PBE+D3(BJ) run on Ca2Cl3Br (space group P3m1) finished: single-crystal elastic constant C13 = 8.64 GPa, single-crystal elastic constant C33 = 17.68 GPa, single-crystal elastic constant C44 = 5.61 GPa
rev-vdW-DF2 run on WMoS2Se2 (space group P-6m2, #187) finished: single-crystal elastic constant C13 = 11.29 GPa, single-crystal elastic constant C33 = 51.18 GPa, single-crystal elastic constant C44 = 16.91 GPa